Simulation summary

Task: estimate the rev-vdW-DF2//r2SCAN+rVV10 result for the reaction Al* + 3 F* + NH3(g) → Al vacancy + AlF3(NH3)(g) at a top Al atom (originally bonded to 6 F) on six-coordinate site of α-AlF<sub>3</sub>(01-12) (surface area of 1.92 nm² per cell) (remark: not checked against measurements).
Answer: overall reaction energy per atom removed 3.11 eV

Q: What does transition-state theory on r2SCAN+rVV10 give for the etch step (*Ge)GeF3 + Br(g) → *Ge• + GeBrF3(g) (Br• breaking the last Ge-Ge back bond; once the site has reacted with 2 F2) on Ge(110) with every top Ge atom bearing a single F (surface area of 1.36 nm² per cell) (remark: this method missed its lab check on barriers; semilocal DFT tends to lower or remove radicals' barriers)?
A: The log10 of the rate constant of crossing the barrier in s⁻¹ (from the adsorbed state, 25 °C) is 7.8 and the log10 of the rate constant of crossing the barrier in s⁻¹ (from the adsorbed state, 250 °C) is 9.7.

Q: What does DD-r2SCAN give for the (S<sub>O</sub>–V<sub>O</sub>) defect complex in monoclinic hafnium oxide (P2<sub>1</sub>/c, No. 14) (O sites: CN = 3 to Hf, d<sub>avg</sub> = 2.08 Å, and CN = 3 to Hf, d<sub>avg</sub> = 2.08 Å, M = 0 μB (q = +2), 1 μB (q = +1), metastable at q = +1) (remark: it has rearranged away from the named sites; such values missed their lab check)?
A: The relaxation energy (charge +2, from the geometry of charge +1) is 1.24 eV, the Huang Rhys factor (charge +2, from the geometry of charge +1) is 48, the effective phonon energy (charge +2, along the +2/+1 configuration coordinate) is 21 meV, the relaxation energy (charge +1, from the geometry of charge +2) is 1.04 eV, the Huang Rhys factor (charge +1, from the geometry of charge +2) is 40 and the effective phonon energy (charge +1, along the +2/+1 configuration coordinate) is 21 meV.

Task: estimate the r2SCAN+rVV10//rev-vdW-DF2 result for the reaction Ni(tmeda)Cl2* + Al(CH3)2* → Ni(tmeda)Cl* + Al(CH3)2Cl* on Al-terminated Ni2Al3(10-11) (tmeda: tetramethylethylenediamine) (remark: this method puts whole depositions too far uphill).
Answer: reaction energy (each species adsorbed separately) -0.47 eV

Task: estimate the DD-r2SCAN + one-dimensional multiphonon theory with HSE06 coupling result for the (P<sub>Si</sub>–O<sub>i</sub>) defect complex in β-silicon nitride (spin state with total moment 0 μB for defect charge +1 and 1 μB for defect charge 0, metastable form of the defect at charge +1) (remark: it has rearranged away from the named sites; a lower electronic state was found; the pair isn't bound at some charges; one vibration describes it poorly; such values missed their lab check badly, and real capture can be far faster).
Answer: direct multiphonon capture cross-section at 300 K (hole capture at charge 0) 8.6e-22 cm²

Q: What does PBEsol (partly with r2SCAN force constants) + T-matrix and Boltzmann transport give for the Se<sub>O</sub> defect in rutile tin dioxide (P4<sub>2</sub>/mnm, No. 136) (isotropic average, charge-neutral defect, Se displaced from the lattice site after relaxation) (remark: the same calculation in r2SCAN missed its lab check)?
A: The lattice thermal conductivity at 300 K (1e17 defects/cm³) is 38.3 W/(m K), the lattice thermal conductivity at 300 K (1e18 defects/cm³) is 38.1 W/(m K), the lattice thermal conductivity at 300 K (1e19 defects/cm³) is 36.2 W/(m K), the lattice thermal conductivity at 300 K (1e20 defects/cm³) is 26.1 W/(m K) and the lattice thermal conductivity at 300 K (1e21 defects/cm³) is 11.9 W/(m K).

Task: estimate the HSE06 on r2SCAN geometries result for an O atom (bonded to 2 In and 1 Ga; 3.79 Å from the defect) at an O vacancy holding one H (charge -1; as H on metal; the missing O was bonded to 2 In and 2 Ga; nearest metals In at 1.8 Å, Ga at 2.0 Å, In at 2.1 Å, Ga at 2.5 Å and Ga at 3.7 Å) in a-In-Ga-O (cation ratio In:Ga = 1:2) (remark: such values missed their lab check; a learned potential made the glass; metals trap two of the electrons, and in HSE06 such forms are almost never as stable as charge +1).
Answer: quadrupole coupling C_Q of ¹⁷O 6.32 MHz

Q: What does PBEsol on r2SCAN geometries give for Be impurity in molybdenum (Im-3m, No. 229) (remark: the same calculation in r2SCAN missed its lab check on differences between solutes)?
A: The equilibrium activation energy of diffusion by vacancies, from its most stable site is 4.21 eV.